DFT results

monoclinic HfO2(-111) hydroxylated to 2.3 bridged and 2.3 terminal OH groups/nm², surface Hf atom (bonded to 6 O, and to Cl of the adsorbate; 2.0 Å below the adsorbate-free surface's top heavy atom; one of 3 alike) beside the adsorbed product of the step O-H* + MoOCl4 → O-MoOCl3* + HCl, coverage 0.76 per nm²
functional: PBEsol ΔSCF on r2SCAN+rVV10 geometries
remark: its lab check passed, but had no case like this; the product may have lower forms; less sure for a transition metal in a compound
Hf 4f7/2 binding energy shift relative to the substrate peak: 0.20 eV